Simulation summary

With SevenNet-l3i5+D3(BJ) (machine-learned potential), we obtain for Hg₇S₅Se₂ (No. 119) a volume of 27 A^3/atom.
With DFT (LDA), we obtain for WMo₃N₄ (No. 187) (uniaxial [0001] strain of -1.5%) a calculated band gap of 0.0 eV.
With PET-OMAD-S (machine-learned potential), we obtain for BAl2N3 (P3m1) (at 6 GPa) a volume of 9 A^3/atom.
With DFT (r2SCAN), we obtain for Sc2AlN3 (P-3m1) (remark: without LO-TO splitting) a highest phonon wavenumber at q = 0 (without LO–TO splitting) of 718 cm-1.